[transition-state theory on RPBE//r2SCAN+rVV10] hydroxylated rutile SnO2(110), with 4.7 terminal OH and 4.7 bridging OH per nm², reaction O-H* + Si2Cl6 → O-Si(SiCl3)Cl2* + HCl (first ligand exchange; SiCl3 = trichlorosilyl), 1.29 nm² cell (remark: r2SCAN+rVV10 missed its lab check on barriers; a barrierless path may exist; sensitive to the slab's thickness): lg(r/s⁻¹) per free surface site, gas → TS, 1 Torr, 100 °C = -20.2, lg(r/s⁻¹) per free surface site, gas → TS, 1 Torr, 200 °C = -16.1, lg(r/s⁻¹) per free surface site, gas → TS, 1 Torr, 300 °C = -13.4, lg(r/s⁻¹) per free surface site, gas → TS, 1 Torr, 400 °C = -11.4
[r2SCAN+rVV10] V_S–N pair near the amorphous HfO2/1L MoS2 heterointerface, 1.5 Å into the monolayer MoS2 from interface 1 (remark: one site in one model; not checked against measurements): energy of the passivation reaction with N2 molecules as the atom reservoir, Fermi level at the mid-gap of monolayer MoS2, exothermic < 0 = -1.30 eV, passivation reaction energy (negative if exothermic) from NH3, releasing 3/2 H2 (Fermi level at mid-gap of monolayer MoS2) = -0.30 eV
[r2SCAN meta-GGA] O at the Σ5 (310)[001] symmetric tilt grain boundary in bcc W, 1.26 solute atoms per nm² (remark: this method missed its lab check): minimum segregation energy over all sites, relative to the most stable bulk W site (negative if bound) = -2.74 eV
[r2SCAN+rVV10 on rev-vdW-DF2 geometries] bare hexagonal La2O3(0001), ordered monolayer of the thiol C8H18S (R-SH → RS* + H*, R = octyl, H* on a surface anion), 3.74 molecules per nm², 2 per cell (remark: this kind of calculation missed its lab check; such changes were mostly too negative; includes a rearrangement of the surface): ΔΦ (vacuum level shift, no band bending) = -0.38 eV
[PBE0-D3(BJ)//ωB97X-D3(BJ)] the gas-phase ion-pair formation e⁻ + GeCl3(NiPr2) → GeCl3⁻ + NiPr2⁺ (rearranged) + e⁻ (remark: not checked against measurements): minimum energy thermochemically required for the reaction at 0 K = 3.78 eV
[ωB97M-V/C-PCM//B3LYP-D4] Si–H bond scission by HF(aq) in the SiH(SiH3)2–H cluster model of Si, 2 further explicit waters, etchant at 1 mol/L, an alternative to the lowest path found, direct path with no adduct (remark: this method missed its lab check): Gibbs free energy barrier at 25 °C (largest rise from the reactants or any preceding minimum) = 140.4 kJ mol⁻¹
[r2SCAN meta-GGA] scandium segregated at the Mo(110)∥TiN(001) coincidence interface, one solute atom per 0.84 nm², matched at 12:10 surface cells, rotated by 26.2°, TiN strained by -1.9% and -4.1% (remark: this method missed its lab check; an idealized interface, with no sites tried inside the TiN; the fracture surfaces are metastable): Rice-Wang change in cleavage work per impurity atom (negative when embrittling), impurity left on the Mo side of the cleaved interface = -0.69 eV, Δ(2γ_int), solute on the Mo fracture surface = -0.13 J m⁻²
[r2SCAN+rVV10] hydroxylated w-ZnO(0001) with a bridging OH coverage of 5.6 nm⁻², Sn atom (in C2H7OSn; bonded to O and 2 C, and to O of the surface) of the adsorbed product of the step O-SnMe3* + H2O → O-SnMe2(OH)* + CH4 (earlier: SnMe4 binds at O-H and loses Me as CH4), coverage 0.92 per nm² (remark: the slab has an unscreened polarization field; the product may have lower forms): Sn–O bond length = 2.02 angstrom, Sn–C bond length = 2.14 angstrom, distance from adsorbate Sn to the bonded surface O atom = 1.95 angstrom, height along the surface normal, measured from the adsorbate-free slab's topmost heavy atom = 1.7 angstrom